MS1 predicts that Au3Ag [I4/mmm] has a DOS near EF (about ±0.2 eV) of 0.267 states/eV per atom and a ⟨vF⟩ of 12.34 10⁵ m/s.